Calculated properties

Calculations on Ti_Ga in GaSb-I (μ_tot(q = 0) = 1 μB, μ_tot(q = -1) = 2 μB) with HISS yield a total mass-weighted distortion ΔQ (0/-1) of 1.60 amu^½ Å and a largest atomic displacement between the 0 and -1 charge states of 0.04 Å.
With HISS, we obtain for Au_Ge in rutile GeO2 in #136 (μ_tot(q = 0) = 1 μB, μ_tot(q = -1) = 2 μB) a total mass-weighted distortion ΔQ (0/-1) of 1.30 amu^½ Å and a largest atomic displacement between the 0 and -1 charge states of 0.12 Å.
With HSE06 hybrid DFT, we obtain for Si_Al in θ-Al2O3 (on Al bonded to 4 O at 1.77 Å on average, magnetization 1 μB per cell at charge 0 and 0 μB per cell at charge -1) (remark: one charge is never the lowest (negative U)) a total mass-weighted distortion ΔQ (0/-1) of 1.69 amu^½ Å and a largest atomic displacement between the 0 and -1 charge states of 0.15 Å.
With r2SCAN meta-GGA, we obtain for Zn_Si in 4H-SiC (Si(h) site, total magnetization 3 μ_B (q = +1) and 2 μ_B (q = 0)) (remark: the spin is unsure; one charge would lose its carrier to a band) a total mass-weighted distortion ΔQ (+1/0) of 0.75 amu^½ Å and a largest atomic displacement between the +1 and 0 charge states of 0.07 Å.
With HSE06 hybrid DFT, we obtain for S_O–Sn_Si in α-quartz SiO2 (total magnetic moment 1 μB for q = +3 and 0 μB for q = +2, metastable configuration at q = +2) (remark: it has rearranged away from the named sites; one charge is never the lowest (negative U); an unsure charge correction) a total mass-weighted distortion ΔQ (+3/+2) of 4.84 amu^½ Å and a largest atomic displacement between the +3 and +2 charge states of 0.31 Å.
With HSE06 hybrid DFT, we obtain for an O dangling bond, one Si back-bond, near the SiO2/Si(111) interface (4.2 angstroms inside the SiO2 (amorphous) from interface 1) (remark: one site in one model; the defect moves or rebonds away from this site; its rebonding leaves an atom further out short of a bond; this method missed its lab check) a mass-weighted distortion ΔQ (+1/0) of 2.1 amu^½ Å.
With HSE06 hybrid DFT, we obtain for Bi_Si–Si_i in diamond cubic Si in #227 (total magnetic moment 0 μB for q = +1 and 1 μB for q = 0, metastable configuration at q = 0) a total mass-weighted distortion ΔQ (+1/0) of 1.26 amu^½ Å and a largest atomic displacement between the +1 and 0 charge states of 0.09 Å.
With HISS, we obtain for N on O's site next to Ta on Hf's site in monoclinic HfO2 in P21/c (on the O site with 4 Hf neighbours at a mean 2.20 Å, net spin 1 μB at charge +1 and 0 μB at charge 0, in a metastable form at charge +1) (remark: one charge is never the lowest (negative U)) a total mass-weighted distortion ΔQ (+1/0) of 3.31 amu^½ Å and a largest atomic displacement between the +1 and 0 charge states of 0.16 Å.
With r2SCAN meta-GGA, we obtain for Au_Al in wurtzite AlN in #186 (μ_tot(q = +1) = 3 μB, μ_tot(q = 0) = 2 μB) a total mass-weighted distortion ΔQ (+1/0) of 2.02 amu^½ Å and a largest atomic displacement between the +1 and 0 charge states of 0.12 Å.
Calculations on P on Si's site next to a vacancy of N in beta-Si3N4 in P63/m (on the N site with 3 Si neighbours at a mean 1.74 Å, net spin 0 μB at charge 0 and 1 μB at charge -1) with HSE06 hybrid DFT (remark: one charge is never the lowest (negative U)) yield a total mass-weighted distortion ΔQ (0/-1) of 1.72 amu^½ Å and a largest atomic displacement between the 0 and -1 charge states of 0.15 Å.
Calculations on Sn on Ga's site next to a vacancy of O in beta-Ga2O3 in C2/m (on the Ga site with 4 O neighbours at a mean 1.84 Å and the O site with 3 Ga neighbours at a mean 1.91 Å, net spin 1 μB at charge +2 and 0 μB at charge +1, in a metastable form at charge +2) with r2SCAN meta-GGA (remark: one charge is never the lowest (negative U); the pair isn't bound at some charges) yield a total mass-weighted distortion ΔQ (+2/+1) of 2.93 amu^½ Å and a largest atomic displacement between the +2 and +1 charge states of 0.20 Å.
Calculations on interstitial O near the interface of amorphous Al2O3 on amorphous InGaZnO4 (6.0 Å into the amorphous InGaZnO4 from interface 2, bonded to 2 O at charge +2, bonded to 1 Ga + 3 In + 1 Zn at charge -2) with HSE06 hybrid DFT (remark: one site in one model; a metastable level; the glass itself may hold the carrier; the defect moves or rebonds away from this site; this method missed its lab check; includes rebonding) yield a mass-weighted distortion ΔQ (0/-1) of 21.7 amu^½ Å.